## orthorhombic PdSbO4 (Pnc2)
DFT (r2SCAN) results
density of states at the Fermi energy including spin-orbit interaction: 0.24 per eV per atom

## monoclinic RbSn4S8 (C2/m)
r2SCAN+rVV10 results
density of states at the Fermi energy including spin-orbit interaction: 0.23 per eV per atom